gas-phase dissociative ionization e⁻ + SiH2(py) → SiH(py) + H⁺ + 2 e⁻, py: pyridine
functional: r2SCAN-D4//ωB97X-D3(BJ)
remark: not checked against measurements
0 K thermochemical threshold energy: 16.47 eV

gas-phase dissociative ionization e⁻ + Ta(NEt)H3 → TaH3 + NEt⁺ (rearranged) + 2 e⁻
functional: ωB97M-V//ωB97X-D3(BJ)
remark: not checked against measurements; unsure, as CCSD(T) disagrees
0 K thermochemical threshold energy: 13.32 eV

gas-phase dissociative electron attachment e⁻ + CoCl2(tmeda) → CoCl(tmeda) + Cl⁻, tmeda: tetramethylethylenediamine
functional: PBE0-D3(BJ)//ωB97X-D3(BJ)
remark: not checked against measurements
0 K thermochemical threshold energy: 0.84 eV

gas-phase dissociative electron attachment e⁻ + ZnH(NEt2) → ZnH⁻ + NEt2
functional: ωB97M-V//ωB97X-D3(BJ)
remark: not checked against measurements
0 K thermochemical threshold energy: 2.22 eV

the gas-phase dissociative electron attachment e⁻ + ZnClBr → ZnBr⁻ + Cl
functional: CCSD(T)//ωB97X-D3(BJ)
remark: not checked against measurements
0 K thermochemical threshold energy: 2.20 eV

dissociative ionization of gaseous WCl(NH2) by electron impact to give WCl + NH2⁺ + 2 e⁻
functional: ωB97M-V//ωB97X-D3(BJ)
remark: not checked against measurements; a ground state's spin is unsure
0 K thermochemical threshold energy: 15.30 eV

dissociative ionization of gaseous VCl3(NCO) by electron impact to give VCl3 + NCO⁺ + 2 e⁻
functional: PBE0-D3(BJ)//ωB97X-D3(BJ)
remark: not checked against measurements
0 K thermochemical threshold energy: 14.93 eV

gas-phase dissociative ionization e⁻ + Si(OMe)2(OEt) → Si(OMe)(OEt)⁺ + OCH3 + 2 e⁻
functional: ωB97M-V//ωB97X-D3(BJ)
remark: not checked against measurements
0 K thermochemical threshold energy: 11.09 eV

the gas-phase dissociative electron attachment e⁻ + SO(OH) → S(OH)⁻ + O
functional: ωB97M-V//ωB97X-D3(BJ)
remark: not checked against measurements
0 K thermochemical threshold energy: 3.37 eV

the gas-phase dissociative ionization e⁻ + MoO2Cl(NMe2) → MoOCl(NMe2) + O⁺ + 2 e⁻
functional: ωB97M-V//ωB97X-D3(BJ)
remark: not checked against measurements; a ground state's spin is unsure
0 K thermochemical threshold energy: 20.07 eV

dissociative attachment of a free electron to CuCl(NH2) (gas phase, products Cu(NH2)⁻ and Cl)
functional: CCSD(T)//ωB97X-D3(BJ)
remark: not checked against measurements
0 K thermochemical threshold energy: 2.70 eV

the gas-phase dissociative electron attachment e⁻ + hfac → CF3CCHC(O)CF3⁻ + O, parent molecule: the neutral radical of the hexafluoroacetylacetonato ligand
functional: PBE0-D3(BJ)//ωB97X-D3(BJ)
remark: not checked against measurements
0 K thermochemical threshold energy: 2.45 eV

gas-phase dissociative ionization e⁻ + Te(tBu)2 → Te(tBu)⁺ + tBu + 2 e⁻
functional: B2GP-PLYP-D3(BJ)//ωB97X-D3(BJ)
remark: not checked against measurements
0 K thermochemical threshold energy: 9.83 eV

gas-phase dissociative electron attachment e⁻ + 1,4-C6H4(NH2)2 → C6H6N (SMILES Nc1cc[c]cc1) + NH2⁻, parent molecule: 1,4-diaminobenzene
functional: PBE0-D3(BJ)//ωB97X-D3(BJ)
remark: not checked against measurements
0 K thermochemical threshold energy: 3.82 eV

dissociative ionization of gas-phase ZrF2(OH)2 by electron impact to give ZrF(OH)2⁺ + F + 2e⁻
functional: CCSD(T)//ωB97X-D3(BJ)
remark: not checked against measurements
0 K thermochemical threshold energy: 13.58 eV

electron-impact ion-pair formation from gas-phase CoH(CO)3 producing CoH(CO)2⁻ and CO⁺
functional: B2GP-PLYP-D3(BJ)//ωB97X-D3(BJ)
remark: not checked against measurements; the double hybrid and the other functionals disagree; spin-contaminated
0 K thermochemical threshold energy: 16.11 eV

gas-phase electron-impact dissociative ionization HNiPr2 + e⁻ → (CH3)2CHNHCH(CH2)CH3⁺ (rearranged) + H + 2e⁻, parent molecule: diisopropylamine
functional: ωB97M-V//ωB97X-D3(BJ)
0 K thermochemical threshold energy: 8.56 eV

the gas-phase ion-pair formation e⁻ + SiHClBr → SiClBr⁺ + H⁻ + e⁻
functional: PBE0-D3(BJ)//ωB97X-D3(BJ)
remark: not checked against measurements
0 K thermochemical threshold energy: 10.76 eV

gas-phase dissociative ionization e⁻ + SiCl(OEt) → Si(OEt) + Cl⁺ + 2 e⁻
functional: PBE0-D3(BJ)//ωB97X-D3(BJ)
remark: not checked against measurements
0 K thermochemical threshold energy: 17.57 eV

gas-phase dissociative electron attachment e⁻ + ZnEt(NCO) → Zn(NCO) + C2H5⁻
functional: ωB97M-V//ωB97X-D3(BJ)
remark: not checked against measurements
0 K thermochemical threshold energy: 3.33 eV

production of NH2⁻ plus CoF2 by dissociative attachment of a free electron to vapor-phase CoF2(NH2)
functional: PBE0-D3(BJ)//ωB97X-D3(BJ)
remark: not checked against measurements
0 K thermochemical threshold energy: 1.12 eV

gas-phase dissociative electron attachment e⁻ + AlMe2(OEt) → AlMe(OEt)⁻ + CH3
functional: r2SCAN-D4//ωB97X-D3(BJ)
remark: not checked against measurements
0 K thermochemical threshold energy: 2.28 eV

dissociative ionization of gas-phase Sn(SiCl3)Cl3 by electron impact to give Sn(SiCl3)Cl2⁺ + Cl + 2e⁻
functional: B2GP-PLYP-D3(BJ)//ωB97X-D3(BJ)
remark: not checked against measurements
0 K thermochemical threshold energy: 11.33 eV

gas-phase dissociative electron attachment e⁻ + GeH(OMe) → Ge(OMe) + H⁻
functional: CCSD(T)//ωB97X-D3(BJ)
remark: not checked against measurements
0 K thermochemical threshold energy: 2.21 eV

gas-phase ion-pair dissociation e⁻ + TeS2 → TeS⁺ + S⁻ + e⁻
functional: PBE0-D3(BJ)//ωB97X-D3(BJ)
remark: not checked against measurements
0 K thermochemical threshold energy: 9.27 eV

the gas-phase dissociative ionization e⁻ + NbOCl2 → NbCl2⁺ + O + 2 e⁻
functional: r2SCAN-D4//ωB97X-D3(BJ)
remark: not checked against measurements
0 K thermochemical threshold energy: 15.45 eV

gas-phase dissociative ionization e⁻ + AsHMe2 → AsHMe + CH3⁺ + 2 e⁻
functional: PBE0-D3(BJ)//ωB97X-D3(BJ)
remark: not checked against measurements
0 K thermochemical threshold energy: 12.65 eV

gas-phase dissociative electron attachment e⁻ + TiCl3(acac) → TiCl2(acac)⁻ + Cl, acac: acetylacetonato
functional: ωB97M-V//ωB97X-D3(BJ)
remark: not checked against measurements; a ground state's spin is unsure; spin-contaminated
0 K thermochemical threshold energy: 1.43 eV

gas-phase dissociative electron attachment e⁻ + SeH(NMe2) → Se(NMe2) + H⁻
functional: B2GP-PLYP-D3(BJ)//ωB97X-D3(BJ)
remark: not checked against measurements
0 K thermochemical threshold energy: 2.11 eV

gas-phase DEA reaction e⁻ + WCl → W + Cl⁻
functional: r2SCAN-D4//ωB97X-D3(BJ)
remark: not checked against measurements; a ground state's spin is unsure
0 K thermochemical threshold energy: 0.67 eV

gas-phase dissociative ionization e⁻ + La(iPrCp) → La + iPrCp⁺ (rearranged) + 2 e⁻
functional: B2GP-PLYP-D3(BJ)//ωB97X-D3(BJ)
remark: not checked against measurements; a ground state's spin is unsure; spin-contaminated; an atom's spin-orbit lowering may be too small
0 K thermochemical threshold energy: 11.25 eV

gas-phase dissociative ionization e⁻ + EtSH → CH3CH2S⁺ (rearranged) + H + 2 e⁻, parent molecule: ethanethiol
functional: CCSD(T)//ωB97X-D3(BJ)
remark: not checked against measurements
0 K thermochemical threshold energy: 10.89 eV